First-principles data

Task: estimate the WC result for Sr2TeCl2 (P-3m1, #164).
Answer: lowest optical phonon frequency at Γ (imaginary shown as negative) 81.27 cm⁻¹

Q: What does r2SCAN+SOC give for Ga2Sr2Si2PN5 (P1, #1)?
A: The conduction-band effective mass is 0.41 m0.

Task: estimate the DFT-PBEsol result for CuAg2SiTe4 (I-42m, #121) (uniaxial strain ∥ [001]: +1%).
Answer: electronic density of states near the Fermi level (within about 0.2 eV) 0.456 states/eV per atom, strain energy 0.210 meV per atom and uniaxial stress (tension positive) 0.331 GPa

Q: What does DFT-r2SCAN give for ordered HgS0.375Se0.625 (R3m, #160)?
A: The E_form is -0.24 eV atom⁻¹.